Simulation summary

Formula & System & Theory & Remark & Result \\
\hline
clean Ru(0001) & reaction HfCl4 → HfCl3* + Cl* at a full inhibitor layer of butanoic acid (bound by nPrCOOH → C4H7O2* + ½ H2; 6.3 per nm²), less one molecule per cell,, 1.57 nm² supercell, gas pressure 10 Pa & transition-state theory on optB88-vdW//r2SCAN+rVV10 & not checked against measurements; from a constrained structure, not a true saddle; the inhibitors move aside, over an unknown barrier; the top may be a constrained point on the way into the layer; with estimated vibrations & Arrhenius activation energy of the reaction from the adsorbed state at 250 °C 0.87 eV; log10 of the rate constant from the adsorbed state in s⁻¹ at 250 °C 3.6; log10 of the reactive sticking probability at 250 °C -9.5 \\
amorphous SiO2 with 4.1 OH per nm² & reaction Ru(PhEt)(Et-chd) → Ru(PhEt)* + Et-chd (with further changes of bonds; Ru(PhEt)(Et-chd) = (1-ethyl-1,4-cyclohexadiene)(ethylbenzene)ruthenium), 1.45 nm² cell, gas at 10 Pa & transition-state theory on rev-vdW-DF2//r2SCAN+rVV10 & this method missed its lab check on sticking probabilities; a higher saddle may lie on the way; a lower path may exist; one patch of a glass that a learned potential made; other bonds change too; the adsorbed and transition states count from slightly different forms of the surface; the products lie above the transition state; the slab has a lower form & Arrhenius activation energy of the reaction from the adsorbed state at 250 °C 1.40 eV; log10 of the rate constant from the adsorbed state in s⁻¹ at 250 °C -0.8 \\